First-principles data

Formula & Symmetry & Functional & Result \\
\hline
Sn4FeMn & No. 97 & r²SCAN & D(E) averaged from about 0.4 eV below to about 0.4 eV above EF 0.527 states/eV per atom; spin polarization ratio near the Fermi energy -20.43 %; largest single-site spin moment (m_max) 3.446 μ_B \\
Bi2Zn2Ba & No. 139 & HSE06 & D(E) averaged from about 0.2 eV below to about 0.2 eV above EF 0.222 states/eV per atom \\